Computed values

formula  system  method  remark  d(H_ads–Rh_surf), shortest [Å]  vertical position of the precursor's Hf atom relative to the topmost non-hydrogen atom of the unperturbed layer, positive above [Å]  Q_Bader(adsorbate) [e]
bare Rh(111) surface  tetrakis(dimethylamido)hafnium adsorbed on a full inhibitor layer of (dimethylamino)trimethylsilane (bound by SiMe3(NMe2) → SiC5H14N* + ½ H2; 2.0 per nm²), less one molecule per cell,, 0.99 nm² cell  r2SCAN+rVV10  r2SCAN+rVV10's magnetism here may be an artefact  2.08  0.3  0.05